Computed values

Compound & Space group & Method & Remark & Relative energy vs. the P-62m polymorph [meV per atom] \\
\hline
tetragonal Pd2Ge & P4/nmm & LDA & doubtful: it includes the strain energy of another functional's geometry & 60.75 \\
CaAs & Fm-3m & r2SCAN+D3(BJ) & doubtful: it includes the strain energy of another functional's geometry & 374.5 \\
ScAuSn & Pnma & revTPSS & doubtful: it includes the strain energy of another functional's geometry & 4.28 \\
CoNiAs & P4/nmm & MACE-MPA-0 (machine-learned potential) & - & -38.04 \\